Task: estimate the r2SCAN+rVV10 result for hexagonal AlN(10-10)/tetragonal RuO2(110) (remark: an idealized interface; this method failed its lab check).
Answer: reciprocal of the relaxed-ion interface capacitance per unit area 0.0 m²/F and additional equivalent oxide thickness (EOT) including ionic relaxation 0.0 angstrom

Q: What does DFT-r2SCAN give for substitutional Zr on the Ni site at the NiSi(100)/Si(111) interface (1.3×10¹⁴ per cm²) (remark: another sort of site lies lower; an idealized interface; this method failed its lab check)?
A: The n-type Schottky barrier height is 0.36 eV and the SBH for holes is 0.41 eV.

Q: What does a dielectric-dependent hybrid+SOC give for LaAlxSc1−xO3 (x = 0.75)/AgTaxNb1−xO3 (x = 0.5) on a (001) LaAl0.75Sc0.25O3 substrate?
A: The valence band step from AgTa0.5Nb0.5O3 to LaAl0.75Sc0.25O3 is -0.939 eV, the calculated bandgap of LaAl0.75Sc0.25O3 is 5.934 eV and the calculated bandgap of AgTa0.5Nb0.5O3 is 2.474 eV.

Q: What does r2SCAN+rVV10 give for tetragonal CuInSe2(110)/rhombohedral NaTmS2(10-14)?
A: The ideal work of separation (W_sep) is 0.55 J/m^2, the shortest nearest-neighbor distance across the interface is 2.31 angstrom and the potential step due to the interface dipole is 1.17 eV.

Task: estimate the DFT-HSE06 result for Y substituting for Ni at the NiSi0.5Ge0.5(010)/Si0.5Ge0.5(001) interface (1.62×10¹⁴ per cm²) (remark: another sort of site lies lower; a lone dopant may differ; an idealized interface; the same calculation in r2SCAN failed its lab check).
Answer: n-type Schottky barrier height 0.52 eV and SBH for holes 0.40 eV

Task: estimate the r2SCAN+rVV10 with HSE06 band edges result for I4/mmm Ba2SnO4(001) on Pa-3 RuS2(100).
Answer: valence band step from RuS2 to Ba2SnO4 0.46 eV and conduction band step from RuS2 to Ba2SnO4 3.14 eV

Task: estimate the r2SCAN+rVV10 result for cubic ZrN(100)/orthorhombic Ba2ZnSb2(010) (remark: this method failed a lab check: work of separation).
Answer: ideal work of separation (W_sep) 0.81 J/m^2

Q: What does r2SCAN+rVV10 with HSE06 band edges give for the orthorhombic FeAs2(010)/cubic LaAlO3(110) heterojunction?
A: The valence band step from LaAlO3 to FeAs2 is 2.01 eV and the conduction band step from LaAlO3 to FeAs2 is -1.53 eV.

Q: What does r2SCAN+rVV10 give for tetragonal AgGaTe2(110)/tetragonal CdSnAs2(110)?
A: The ideal work of adhesion is 1.05 J/m^2, the distance between the closest film and substrate atoms is 2.41 angstrom and the interface dipole barrier is 0.03 eV.

Q: What does DFT-r2SCAN give for 4H-SiC(000-1) covered by NbAu2?
A: The interfacial energy is 1.70 J/m^2.

Q: What does r2SCAN+rVV10 give for the Zr-terminated CaZrO3(010)–TiAl(101) interface?
A: The metal–substrate distance is 1.05 angstrom.

Q: What does DFT-r2SCAN give for amorphous Sn0.9Ti0.1O2 on Si (remark: a learned potential made the glass; this method failed its lab check)?
A: The mass density of the insulator is 5.752 g/cm³ and the gate dielectric optical permittivity ε_opt is 4.032.